DFT results

| crystal | symmetry | system | method | result | expt. |
|---|---|---|---|---|---|
| BeMo2O4 | Pnma | (011) surface | r2SCAN+U | ionization energy 4.8 eV | - |
| BiLuLi₂Te₄ | P2/m, monoclinic | Hᵢ center | r2SCAN+rVV10 | interstitial hydrogen binding energy -1.46 eV; effective volume of one added hydrogen atom -0.4 Å^3; change in total magnetic moment of the cell on adding one H atom 0.00 μ_B | - |
| Pa₂PrO₆ | P3̄m1, trigonal | - | DFT-r2SCAN | formation energy per atom -3.9 eV per atom | - |
| PtY₃ | Pnma, orthorhombic | - | DFT-r2SCAN | largest atomic magnetic moment 0.06 μ_B; spontaneous magnetization 0.06 T; magnitude of the spin polarisation of the Fermi-level density of states 15 %; E(lowest non-FM order) − E(FM) 8.1 meV per magnetic atom | - |
| Nb₁₂In₅O₃₂ | P2/m, monoclinic | - | DFT-r2SCAN | volume per atom 15 Å³/atom | - |
| U₈PtSr₇Ba₁₆O₄₈ | I4/m, tetragonal | - | DFT-r2SCAN | D_calc 6.85 g cm⁻³; energy relative to competing phases 41 meV/atom; energy of cohesion 6.12 eV per atom | - |
| Ba₄CaSi₂Bi | I4/mcm, tetragonal | - | a learned potential, on a structure that the potential relaxed and DFT didn't | MLIP-relaxed volume (no DFT relaxation) 36.68 Å³/atom; MLIP formation energy (MLIP-relaxed structure, no DFT relaxation) -0.647 eV per atom; ΔE_MLIP vs. competing phases (MLIP-relaxed, not DFT-relaxed) 36 meV/atom | - |
| Zn2BPN4 | Pc | - | DFT-r2SCAN | shear modulus μ 153 GPa; E 379 GPa | - |
| Co₂Sc₃Si₃ | Cmcm, orthorhombic | - | DFT-r2SCAN | volume per atom 16 Å³/atom | - |
| La2IrTa3O12 | P-1 | (010) surface | DFT-r2SCAN | specific surface energy 0.9 J m⁻² | - |
| Sr₄SiTeSe | I2₁2₁2₁, orthorhombic | - | r2SCANh | formation energy per atom -1.4 eV per atom | - |
| SnZnNa₂O₄ | Pc, monoclinic | - | DFT-HSE06 | theoretical minimum direct band gap 3.47 eV | - |
| Th₂Bi₂O₇ | Fd3̄m, cubic | - | DFT-r2SCAN | volume per atom 16 Å³/atom | - |
| WO3 | P-421m | - | DFT-r2SCAN | shear modulus μ 72 GPa; E 185 GPa | - |
| α-AgVO3 | C2/c | - | DFT-r2SCAN | D_calc 4.76 g cm⁻³; energy relative to competing phases 5 meV/atom; energy of cohesion 5.06 eV per atom | AgVO3 (orthorhombic): density = 5200 kg/m³ |
| zinc-blende BePo | F-43m | - | r2SCAN+rVV10 | shear modulus μ 35 GPa; E 85 GPa | - |
| anti-K2NiF4-type Ca₄As₂O | - | (001) surface | r2SCAN+rVV10 | specific surface energy 0.7 J m⁻² | - |
| CO₂TeF₆ | Cmmm, orthorhombic | (001) surface | r2SCAN+rVV10 | specific surface energy 0.1 J m⁻² | - |
| CuPb₄Cs₃F₁₂ | Immm, orthorhombic | - | DFT-HSE06 | formation energy per atom -2.4 eV per atom | - |
| Pd₃Bi₃O₁₁ | Pn3̄, cubic | - | DFT-r2SCAN | volume per atom 12 Å³/atom | - |
| As₂₃Se₂S₂₄Br₂₃ | P1, triclinic | (201̄) surface | r2SCAN+rVV10 | specific surface energy 0.2 J m⁻² | - |
| Ni3Ir2P3 | I4/mmm | - | DFT-r2SCAN | shear modulus μ 73 GPa; E 195 GPa | - |
| Sc₃O₄F | C2/m, monoclinic | - | derived from the study of a defect (r2SCAN, against HSE06's band edges), and from the study of self-trapping (r2SCAN, with the carrier's self-interaction removed) | energy to replace an electron hole with H⁺ -1.78 eV | - |
| TaTi₅O₃ | P31m, trigonal | - | DFT-r2SCAN | volume per atom 12 Å³/atom | - |